| formula | symmetry | method | result |
|---|---|---|---|
| Mg2IrH2 | Cmmm | r²SCAN | net magnetization 0.00 μB per atom |
| CsGa2I7 | C2 | r2SCAN+rVV10 | ρ_calc 4.57 g/cm^3; energy above the convex hull of competing phases 1 meV per atom; E_coh per atom 2.54 eV/atom |
| rock-salt ZrS | - | time-dependent LDA | main EELS peak energy (TDDFT) 21.3 eV |
| NaCdIn2 | Cmcm | r2SCAN+rVV10 | net magnetization 0.00 μB per atom |